First-principles data

formula & space group & functional & elastic constant (C11) [GPa] & elastic constant (C12) [GPa] & elastic constant (C13) [GPa] & elastic constant (C33) [GPa] & elastic constant (C44) [GPa] & elastic constant (C14) [GPa] \\
\hline
SrNiZn$_2$ & R$\bar{3}$m, rhombohedral & DFT-r2SCAN & 129 & 55.9 & 20.6 & 95.6 & 13.3 & 8.8 \\